Computed values

- α-Al2O3 [R-3c, No. 167], C interstitial defect (C_i), charge -2: HSE06 on-site force constant of C along the softest direction 20.2 eV/Å², middle eigenvalue of the on-site force-constant matrix of C 30.9 eV/Å², largest eigenvalue of the on-site force-constant matrix of C 36.3 eV/Å²